DFT results

* reaction Ir(EtCp)(cod)* → Ir(cyclo[CCH2CH2CHCHCH2CH2CH])(EtCp)* + H* on Ir(111) precovered with 7.4 O per nm², 1.61 nm² cell, cod: 1,5-cyclooctadiene: optB88-vdW//rev-vdW-DF2 (remark: the same calculation in rev-vdW-DF2 missed its lab check on clean surfaces' barriers; includes a transfer of charge that depends on the cell, and is probably overstated) activation barrier from the adsorbed reactant 1.20 eV
* a-InGaZnO<sub>4</sub>, O atom (neighbours Ga at 1.84 Å (which has 4 O), In at 2.11 Å (5 O), In at 2.14 Å (5 O)), quenched structure 3, no defects, broadening of 1 eV, energy axis shifted so the ZnO peak matches experiment: r2SCAN with a full core hole (remark: such values missed their lab check; a learned potential made the glass) onset of the O K-edge absorption (where the cross-section reaches 0.25 Mb) 531.50 eV, centroid of the O K-edge absorption (over 528 to 548 eV) 538.56 eV, peak energy of the O K-edge absorption (1st of 3 peaks) 533.0 eV, peak energy of the O K-edge absorption (2nd of 3 peaks) 537.4 eV, peak energy of the O K-edge absorption (3rd of 3 peaks) 543.8 eV
* reaction Me-amd* → CH3NC(CH2)NCH3* + H* on Ru(10-11), Me-amd: N,N'-dimethylacetamidinate: RPBE//rev-vdW-DF2 (remark: not checked against measurements) reaction energy (each species adsorbed separately) 0.03 eV
* Mg/W co-substituted wurtzite GaN with cation-site fractions of 6.25% Mg and 2.08% W, zero external stress, random alloy modelled by one Ga<sub>44</sub>Mg<sub>3</sub>WN<sub>48</sub> SQS: LDA (remark: not checked against measurements) lattice constant a 3.171 Å, lattice constant c 5.150 Å
* Sc-doped wurtzite AlN with Sc on 41.7% of cation sites, filling adjacent (0001) planes one after another, relaxed lattice, Al<sub>28</sub>Sc<sub>20</sub>N<sub>48</sub> simulation cell: r2SCAN+rVV10 effective coordination number of Sc 3.9, mean bond length of Sc 2.046 Å, effective coordination number of Al 4.0, mean bond length of Al 1.930 Å, effective coordination number of N 3.9, mean bond length of N 1.971 Å
* oxygen interstitial defect in amorphous In-Ga-Zn oxide of metal composition In:Ga:Zn = 3:1:1, at a site where it rests at charge 0 as a peroxide ion, with O bonded to Ga at 1.89 Å, In at 2.23 Å, and O bonded to Zn at 2.03 Å, In at 2.24 Å, Fermi level at the conduction band minimum, against ½O2: DD-PBE0 (remark: a learned potential made the glass; not checked against measurements, and a related check on crystals missed; a single hole may be bound too weakly; one site in one model) formation energy (charge -1) 0.38 eV
* a Si dangling bond (backed by three N) with P in place of the Si near the interface of SiO2 on Si3N4, 2.0 Å into the amorphous Si3N4 from interface 1: HSE06 (remark: one site in one model; shallow levels aren't counted) stable charge with the Fermi level at the VBM of amorphous Si3N4 1 e, stable charge with the Fermi level at the CBM of amorphous Si3N4 0.00 e
* AlMe2(OiPr) adsorbed on α-cristobalite SiO2(101) with 2.4 OSiMe3 and 2.4 OH per nm², coverage 0.61 per nm², intact: r2SCAN+rVV10 (remark: not checked against measurements; distant slab atoms move, so it may depend on the cell's size; one of several forms of this termination; counts from the monomer, though the vapour can be largely dimers) adsorption energy (negative if bound) -1.14 eV
* gas-phase dissociative ionization e⁻ + SbMe2(NCO) → SbMe(NCO)⁺ + CH3 + 2 e⁻: B2GP-PLYP-D3(BJ)//ωB97X-D3(BJ) (remark: not checked against measurements) thermochemical threshold energy at 0 K 10.20 eV
* bare Cu(111), reaction HfCp(NMe2)3 → C11H22HfN3* + H* (by C-H scission; HfCp(NMe2)3 = (cyclopentadienyl)tris(dimethylamido)hafnium) at a full inhibitor layer of acetic acid (bound by AcOH → C2H3O2* + ½ H2; 6.7 per nm²), 1.48 nm² cell: r2SCAN+rVV10 (remark: the inhibitors move aside, over an unknown barrier) Bader charge of the reacting Cu atom at the transition state 0.20 e, Bader charge of the reacting C atom at the transition state 0.58 e, Bader charge of the reacting H atom at the transition state -0.19 e
* clean GaAs(001) with the β2(2×4) reconstruction, neutral C atom on As's site, periodic surface cell, 2.55 nm²: RPBE//r2SCAN+rVV10 (remark: r2SCAN+rVV10 missed its lab check; a carrier lies partly on the slab's underside; may include the trapping of the dopant's carrier) segregation energy from the seventh atomic layer to the top atomic layer (negative if favourable) 0.55 eV, segregation energy from the seventh atomic layer to the third atomic layer (a fourfold site) (negative if favourable) -0.26 eV, segregation energy from the seventh atomic layer to the third atomic layer (a threefold site next to one anion) (negative if favourable) 0.44 eV, segregation energy from the seventh atomic layer to the fifth atomic layer (negative if favourable) 0.05 eV
* amorphous HfO<sub>2</sub> with 6.7 OH groups/nm², F atom (bonded to Cl; one of 2 alike) of intact adsorbed ClF3, surface coverage 0.84 nm⁻²: PBEsol ΔSCF on r2SCAN+rVV10 geometries (remark: not checked against measurements; one small patch, and a learned potential made the glass; at best metastable, as a reacted form is lower; less sure, as electrons probably drifted into a level that the hole pulls down) core-level F 1s binding-energy shift (relative to F bonded to Cl in gaseous ClF3, 1.61 Å from its heavy neighbour) -6.02 eV
* Sc- and Nb-codoped o-HfO<sub>2</sub> (Pca2₁), Sc at 12.5% and Nb at 12.5% of the cation sublattice, unstressed, one Hf<sub>24</sub>Sc<sub>4</sub>Nb<sub>4</sub>O<sub>64</sub> SQS, uniform polarization inversion, SA-type oxygen displacement across the cation planes, Pbcm structure on the path: HSE06 on r2SCAN+rVV10 geometries calculated band gap (at the transition state) 4.54 eV
* silicon-I, interstitial manganese, Δμ<sub>i</sub> = 0 for all elements, relative to the elemental phases: r2SCAN with HSE06 band edges (remark: a lower state may be missing) formation energy with Fermi level in mid gap 1.37 eV, most stable charge with Fermi level in mid gap 1 e
* AlHBr on Mo(110): r2SCAN+rVV10//rev-vdW-DF2 (remark: the same calculation in rev-vdW-DF2 missed its lab check; a bond is so stretched that an adsorbate may be little more than its pieces; some starts fell apart, so it may be short-lived) formation energy (against Al(s) and HBr(g)) -3.02 eV
* short-circuited Ag(111)/HfO<sub>2</sub>(001)/Ag(111) capacitor with a polar Pca2_1 film, 8 cation planes thick, fcc Ag strained to fit the film, abrupt single-domain model, polarization counted from cubic fluorite, at the interface that the polarization points toward: r2SCAN+rVV10 (remark: not checked against measurements) distance from the film's outermost cations to the electrode's first plane 2.71 Å, buckling of the electrode's first plane 0.20 Å, Bader charge of the nearer half of the electrode -1.55 e/nm², mean Bader charge of the film's outermost O -1.27 e, greatest height of the film's O beyond its outermost cations 0.37 Å
* layered hexagonal phase of GaN containing zinc at 16.7% and hafnium at 16.7% of the cation sites, constrained to stay flat, zero external stress, random alloy modelled by one Ga<sub>32</sub>Zn<sub>8</sub>Hf<sub>8</sub>N<sub>48</sub> SQS: HSE06 on r2SCAN+rVV10 geometries (remark: not checked against measurements) energy relative to the wurtzite phase 283.1 meV per formula unit
* cubic gallium arsenide in F-43m, [100] tensile deformation with full transverse and shear relaxation: r2SCAN volume change (at 1% tensile strain) 0.4 %, volume change (at 2.5% tensile strain) 1.0 %, volume change (at 5% tensile strain) 2.2 %, volume change (at 7.5% tensile strain) 3.4 %, volume change (at 10% tensile strain) 4.8 %, volume change (at 12.5% tensile strain) 6.3 %
* Ge(100)-(2×1), with one H on each dimer atom, band of the skeletal bend at N bonded to two C and Ge (mixed with the Ge-N stretch of N bonded to two C and Ge; skeletal bend at Ge bonded to three Ge and N; one mode per cell) at the reacting site after the step Ge-H* + SiMe3(NMe2) → Ge-NMe2* + SiHMe3, 1.3 nm² cell: PBEsol (remark: the product may have lower forms) harmonic wavenumber 326 cm-1
* h-BN-like GaN with 8.33% La substitution on the cation sublattice, layers constrained to be planar, pinned to the wurtzite polymorph's (0001) surface mesh, biaxial in-plane strain of -1%, cation disorder from a single Ga<sub>44</sub>La<sub>4</sub>N<sub>48</sub> SQS: HSE06 on r2SCAN+rVV10 geometries (remark: not checked against measurements) energy relative to the wurtzite film 523.2 meV per formula unit
* short-circuited Ru(0001)/Hf<sub>0.5</sub>Zr<sub>0.5</sub>O<sub>2</sub>(111)/Ru(0001) capacitor with a polar Pca2_1 film, 6 cation planes thick, ordered alloy, hcp Ru strained to fit the film, abrupt single-domain model, polarization counted from cubic fluorite, with 1/2 O removed and 1/2 N added for each outermost cation at its top interface, at the bottom electrode: r2SCAN+rVV10 (remark: this method missed its lab check; includes any change in the interface's bonding) change in the electron barrier on polarization switching (pointing away from the electrode minus toward it) -0.26 eV, change in the electron barrier on polarization switching (pointing away from the electrode minus toward it, scaled to a thick film) -0.25 eV, effective screening length -0.035 Å
* PtO on Pt(111): detailed balance with unit sticking on r2SCAN+rVV10//rev-vdW-DF2 (remark: the same calculation in rev-vdW-DF2 missed its lab check on binding energies) log10 of the desorption rate constant in s⁻¹ (200 °C) -27.8, log10 of the desorption rate constant in s⁻¹ (300 °C) -20.1, log10 of the desorption rate constant in s⁻¹ (400 °C) -14.7
* symmetric tilt boundary on the (10-13) plane of hcp rhenium, rotation axis [1-210]: r2SCAN + Landauer transport (remark: this method missed its lab check) specific resistance 0.544 fΩ m², mean electron reflection probability 43.0 %, Landauer conductance per area 0.7896 ×10¹⁵ S/m²
* cyclo[CH<sub>2</sub>CH<sub>2</sub>CHCHCH](ad) → HCp(ad) + H(ad) step on the mixed Co/Si termination of CoSi<sub>2</sub>(110): r2SCAN+rVV10//rev-vdW-DF2 (remark: not checked against measurements) reaction energy (each species adsorbed separately) -0.24 eV
* initially unpassivated aluminum (110) surface with sulfur adsorbed to an areal density of 6.7 atoms/nm², reaction 1/2 S2(g) → S(surface), 0.90 nm^2 surface supercell: RPBE//r2SCAN+rVV10 (remark: r2SCAN+rVV10 missed its lab check; a rebuilt layer, which a real surface needn't reach) mean reaction energy (from zero up to this coverage) -2.23 eV, mean reaction energy (from 4.4 per nm² up to this coverage) -2.32 eV
* orthorhombic antimony selenide, sodium substitutional on antimony, 4c site, 6-fold coordinated by selenium, average site–Se distance 2.95 Å: r2SCAN+rVV10 Bader charge of the Na atom (defect charge 0) 0.86 e, Bader charge of the Na atom (defect charge -2) 0.85 e
* CoSi growth by thermal ALD from cobalt acetylacetonate, Co(acac)2, followed by SiCl<sub>4</sub> and finally H<sub>2</sub> on a CoSi(100) surface terminated by both Co and Si, doses: 10 Pa for 2 s then 100 Pa for 10 s then 100 Pa for 10 s, with 5 s purges, acac: acetylacetonate: a mean-field microkinetic model on optB88-vdW//rev-vdW-DF2 (worse than guessing on published processes) (remark: this model missed its lab check; growth from the precursor alone may be false; the model has no sink for the precursor's carbon, so any that stays limits growth; some by-products' volatility is assumed) lowest temperature of the ALD window (scanned from 50 to 400 °C) 350 °C
* single Co atom on defective monolayer h-BN (free-standing, 4-atom vacancy: one N and its three first neighbours): r2SCAN+rVV10 (remark: not checked against measurements; the atom falls into the opening, which then holds it; leaving the opening costs more) barrier to pass through the sheet from where it lands 0.00 eV
* a Si dangling bond (backed by two C and one N) near the interface of nitrided SiO2 on 4H-SiC(11-20), 0.6 Å into the 4H-SiC from interface 2, total charge 0, reaction: Si• + H2O → Si-OH + H: r2SCAN + transition-state theory with a kT/h prefactor (remark: one path at one site in one model; the bonds that change differ from those named; an end point may not be fully relaxed; the reactants have a lower arrangement; not checked against measurements) log10 of the zero-point-corrected forward rate per second (at 125 °C) 4.5, log10 of the zero-point-corrected forward rate per second (at 400 °C) 8.2
* a-Ga<sub>2</sub>O<sub>3</sub>, O atom (neighbours Ga at 1.86 Å (which has 4 O), Ga at 1.87 Å (5 O), Ga at 1.93 Å (5 O)), quenched structure 4, no defects: LAK ΔSCF on r2SCAN geometries (remark: not checked against measurements; a learned potential made the glass) core-level O 1s binding-energy shift (relative to its element's mean in the defect-free film) 0.11 eV
* interstitial H in amorphous In-Ga oxide (In:Ga = 1:5): r2SCAN (remark: a learned potential made the glass; not checked against measurements; leaves out levels buried in the valence band; some of its traps are shallow in r2SCAN, and may ionise in a larger cell) standard deviation over sites of the filled Kohn-Sham defect level (charge -1, as a hydroxyl beside two trapped electrons) 0.29 eV
* the gas-phase reaction Rh(cod)Cp → Rh(cyclo[CH2CH2CHCHCH2CHCHCH]) + CpH, cod: 1,5-cyclooctadiene: optB88-vdW//PBE0-D3(BJ) (remark: the same calculation in ωB97M-V missed its lab check on main-group barriers; the saddle lies below the separated products) activation enthalpy at 298 K (one step) 286.7 kJ/mol